Simulation summary

compound	case	theory	remark	initial-state O 1s core-level shift (CLS) from the mean O binding energy in the defect-free film [eV]	initial-state O 1s core-level shift (CLS) from the same atom's binding energy in the pristine structure [eV]
non-crystalline In–Ga–Zn oxide with [In]:[Ga]:[Zn] = 2:3:1	O atom (neighbours Ga at 1.90 Å (which has 3 O), In at 2.15 Å (6 O), In at 2.20 Å (5 O); 3.25 Å from the defect) at an O vacancy (charge 0; the missing O was bonded to 2 Ga and 1 Zn; nearest metals Ga at 1.6 Å, Ga at 1.7 Å, Zn at 2.7 Å, Ga at 3.4 Å and Zn at 3.5 Å)	DFT (r2SCAN)	not checked against measurements; a learned potential made the glass; with the core hole its sign may differ	-0.41	-0.24